Simulation summary

We ran r2SCAN on SrCaAu2Ge2 (P-3m1) and found that its gold 5d occupation number per atom is 9.7, its occupied Au 5d band center relative to the Fermi level is -4.82 eV, its germanium 4s occupation number per atom is 1.7, its occupied Ge 4s band center relative to the Fermi level is -8.35 eV, its germanium 4p occupation number per atom is 3.6 and its occupied Ge 4p band center relative to the Fermi level is -2.27 eV.

When orthorhombic Te2 Y7 Zn2 (Imm2, orthorhombic) is calculated with r2SCAN, the tellurium 5p occupation number per atom is 4.5 and the occupied Te 5p band center relative to the Fermi level is -4.25 eV.

We ran r2SCAN on orthorhombic Ga2 La1 Ru1 (Pnma, orthorhombic) and found that its lanthanum 5d occupation number per atom is 2.1, its occupied La 5d band center relative to the Fermi level is -2.55 eV, its lanthanum 4f occupation number per atom is 0.2, its occupied La 4f band center relative to the Fermi level is -1.74 eV, its ruthenium 4d occupation number per atom is 7.4 and its occupied Ru 4d band center relative to the Fermi level is -2.26 eV.

When Y2ScZnC (P4/mmm) is calculated with r2SCAN, the yttrium 4d occupation number per atom is 2.1, the occupied Y 4d band center relative to the Fermi level is -1.49 eV, the scandium 3d occupation number per atom is 1.7, the occupied Sc 3d band center relative to the Fermi level is -1.38 eV, the zinc 3d occupation number per atom is 10 and the occupied Zn 3d band center relative to the Fermi level is -6.49 eV.

When monoclinic Li2 O25 U4 W4 (C2/c, monoclinic) is calculated with r2SCAN, the oxygen 2p occupation number per atom is 4.6 and the barycentre of the filled part of the O 2p band referenced to the valence band edge E_v is -2.31 eV.

We ran r2SCAN+rVV10 on Y5BTe2 (Pbam) and found that its tellurium 5p occupation number per atom is 4.4 and its occupied Te 5p band center relative to the Fermi level is -4.37 eV.

When orthorhombic Au9 Ca3 Si2 (Pnnm, orthorhombic) is calculated with r2SCAN, the gold 5d occupation number per atom is 9.7, the occupied Au 5d band center relative to the Fermi level is -4.86 eV, the silicon 3p occupation number per atom is 3.4 and the occupied Si 3p band center relative to the Fermi level is -3.85 eV.

We ran r2SCAN on orthorhombic Ga2 In5 Sr1 (Immm, orthorhombic) and found that its indium 5s occupation number per atom is 1.2, its occupied In 5s band center relative to the Fermi level is -5.11 eV, its indium 5p occupation number per atom is 1.9, its occupied In 5p band center relative to the Fermi level is -3.52 eV, its gallium 4s occupation number per atom is 1.3 and its occupied Ga 4s band center relative to the Fermi level is -5.88 eV.

We ran r2SCAN on Y2PdGe6 (Amm2) and found that its yttrium 4d occupation number per atom is 2.1, its occupied Y 4d band center relative to the Fermi level is -2.74 eV, its palladium 4d occupation number per atom is 9.2, its occupied Pd 4d band center relative to the Fermi level is -4.34 eV, its germanium 4s occupation number per atom is 1.4 and its occupied Ge 4s band center relative to the Fermi level is -8.72 eV.

We ran r2SCAN on cubic N4 Ti3 W1 (Pm-3m, cubic) and found that its titanium 3d occupation number per atom is 2.5, its occupied Ti 3d band center relative to the Fermi level is -4.04 eV, its tungsten 5d occupation number per atom is 4.2, its occupied W 5d band center relative to the Fermi level is -4.82 eV, its nitrogen 2p occupation number per atom is 4.2 and its occupied N 2p band center relative to the Fermi level is -6.15 eV.

We ran r2SCAN+U on Cu2Fe3Nb(PO4)6 (P1) and found that its phosphorus 3p occupation number per atom is 1.0, its barycentre of the filled part of the P 3p band referenced to the valence band edge E_v is -5.28 eV, its oxygen 2p occupation number per atom is 5.1 and its barycentre of the filled part of the O 2p band referenced to the valence band edge E_v is -3.09 eV.

We ran r2SCAN on Y5Co2In4 (Pbam) and found that its indium 5p occupation number per atom is 2.3 and its occupied In 5p band center relative to the Fermi level is -2.07 eV.

When rhombohedral Fe3 Nb2 Zn1 (R-3m, rhombohedral) is calculated with r2SCAN, the niobium 4d occupation number per atom is 4.5, the occupied Nb 4d band center relative to the Fermi level is -2.16 eV, the iron 3d occupation number per atom is 6.8, the occupied Fe 3d band center relative to the Fermi level is -2.60 eV, the zinc 3d occupation number per atom is 9.9 and the occupied Zn 3d band center relative to the Fermi level is -7.43 eV.

When orthorhombic B6 Fe2 La1 (Immm, orthorhombic) is calculated with r2SCAN, the boron 2p occupation number per atom is 2.5 and the occupied B 2p band center relative to the Fermi level is -5.09 eV.

We ran r2SCAN on triclinic Cr1 S14 Si2 Y6 (P1, triclinic) and found that its yttrium 4d occupation number per atom is 1.7, its chromium 3d occupation number per atom is 4.8, its barycentre of the filled part of the Cr 3d band referenced to the valence band edge E_v is -2.43 eV, its silicon 3p occupation number per atom is 2.2, its sulfur 3p occupation number per atom is 4.7 and its barycentre of the filled part of the S 3p band referenced to the valence band edge E_v is -4.14 eV.

When Rb2AmO4 (I4/mmm) is calculated with r2SCAN, the oxygen 2p occupation number per atom is 4.7 and the barycentre of the filled part of the O 2p band referenced to the valence band edge E_v is -2.63 eV.